When a neutral N atom on Si's site in Cl-covered Si(110) (1.25 nm² cell) is calculated with RPBE//r2SCAN+rVV10 (remark: r2SCAN+rVV10 missed its lab check; includes the strain of a crowded layer), the E_seg, sixth layer → top layer, with the top-site Cl released as ½ Cl2 gas (negative = favourable) is -1.83 eV.